DFT results

mBEEF run on Ba5Ga intermetallic (P4/mmm, No. 123) finished: DOS near EF (about ±0.4 eV) = 1.304 states/eV per atom
r2SCAN meta-GGA run on L12 Fe3Ga (Pm-3m), (311) surface, 6.5 Å film finished: γ_surf = 2.3 J/m²